First-principles data

compound  system  method  remark  result
amorphous Al₂O₃ surface at a coverage of 7.2 OH per nm²  surface Al atom (bonded to 5 O, and to N of the adsorbate; 1.8 Å below the adsorbate-free surface's top heavy atom) beside intact adsorbed SiH(NMe2)3, coverage 0.90 × 10¹⁴ cm⁻²  r2SCAN ΔSCF on r2SCAN+rVV10 geometries  its lab check passed, but had no case like this; one small patch, and a learned potential made the glass; the surface is metastable, as it has a lower form; its calibration, in a metal, may not carry over  core-level Al 2p3/2 binding energy (from the vacuum level of the adsorbate-free surface, calibrated to one measured line) 79.84 eV
clean RuAl(110)  surface Al atom (bonded to 6 Ru and 4 Al, and to C of the adsorbate; level with the adsorbate-free surface's top heavy atom) beside intact adsorbed CH2, coverage 1.00 × 10¹⁴ cm⁻²  RPBE ΔSCF on r2SCAN+rVV10 geometries  its lab check passed, but had no case like this; its calibration, in a metal, may not carry over  core-level Al 2p3/2 binding energy (from the Fermi level, calibrated to one measured line) 72.28 eV